{"compound": "HgK2Cs2Sb2 (11-20) surface", "space_group": "R-3m, no. 166", "system": "15.2 Å slab", "method": "hybrid DFT (HSE06)", "conduction band minimum below the vacuum level [eV]": 2.05}
{"compound": "IrCuK2H6 (11-20) surface", "space_group": "P-3m1, no. 164", "system": "11.3 Å slab", "method": "DFT (r2SCAN)", "conduction band minimum below the vacuum level [eV]": 1.76}
{"compound": "MgS2", "space_group": "Pa-3", "system": "(001) surface, 15.2 Å film", "method": "DFT (r2SCAN)", "conduction band minimum below the vacuum level [eV]": 3.06}
{"compound": "Ga3SeS2", "system": "free-standing 2D crystal", "method": "hybrid DFT (HSE06)", "remark": "doubtful", "conduction band minimum below the vacuum level [eV]": 3.37}
{"compound": "GaSe2", "space_group": "P-1, no. 2", "system": "free-standing 2D crystal, 1 layer thick", "method": "HISS", "conduction band minimum below the vacuum level [eV]": 3.59}
{"compound": "magnesia (MgO)", "space_group": "P63mc, no. 186", "system": "(11-20) surface, 8.1 Å slab", "method": "DFT (PBEsol)", "conduction band minimum below the vacuum level [eV]": 2.66, "measured": "MgO (rocksalt, Fm-3m): electron affinity 0.85 eV (300 K)"}
{"compound": "beta-TaNO", "space_group": "P21/c", "system": "(100) surface, 4.9 Å film", "method": "DFT (r2SCAN)", "conduction band minimum below the vacuum level [eV]": 5.40}
{"compound": "CuAcF6 (11-20) surface", "space_group": "R-3m, no. 166", "system": "7.1 Å slab", "method": "DFT (r2SCAN)", "conduction band minimum below the vacuum level [eV]": 7.61}